{"compound": "Fe₄PtPd₃", "space_group": "C2/m", "method": "DFT-PBEsol", "magnetic moment per atom [μB per atom]": 1.62}
{"compound": "Ni₅FeCo₄", "space_group": "P4/mmm", "method": "rev-vdW-DF2+SOC", "magnetic moment per atom [μB per atom]": 1.25}